compound & space group & system & method & result \\
\hline
intermetallic Ag3Zn3Al(0001) surface & P63/m & film thickness 6.7 Å & r2SCAN & work function φ 4.60 eV \\
intermetallic TiAuZn2(110) surface & Fm-3m & film thickness 6.6 Å & r2SCAN & specific surface energy 1.36 J/m² \\